Calculated properties

Compound	Symmetry	Theory	Result
GaLiRb₂Sb₂	Ibam	r2SCAN+rVV10	field gradient Vzz (Sb) -21.9 ×10²¹ V/m²; field gradient's asymmetry (Sb) 0.21; quadrupole coupling size (Sb) 287 MHz; highest NQR line (Sb) 85.4 MHz
PtY₈Sb₃Te₄	R-3m	r2SCAN+rVV10	elastic constant (C11) 111 GPa; elastic constant (C12) 34.1 GPa; elastic constant (C13) 45.4 GPa; elastic constant (C33) 96.6 GPa; elastic constant (C44) 50.2 GPa; elastic constant (C14) -17.4 GPa
C₁₂H₁₁NO₄	P-1	r2SCAN + spin-orbit coupling	r2SCAN gap with the coupling 3.13 eV
SrMg4In4	P42/nmc	r2SCAN	nearest neighbours (Mg–In) 2.91 Å; nearest neighbours (Sr–In) 3.55 Å